Simulation summary

compound, space group, method, min. optical phonon freq. at Γ (imag. as negative) [1/cm]
Sr2BiSbO6, R-3, MACE-MPA-0 (machine-learned potential), 63.19
Ni5Ag3In4, "P3m1, #156", MACE-MPA-0 (machine-learned potential), 34.65
V6W, "R-3, #148", PET-OMAD-S (machine-learned potential), 118.7
TaPd12, "Im-3, #204", PET-OMat-S (machine-learned potential), 68.51